DFT results

vdW-DF-cx gives Cd$_{5}$SSe$_{4}$ (space group I-4) a computed band gap of 0.73 eV.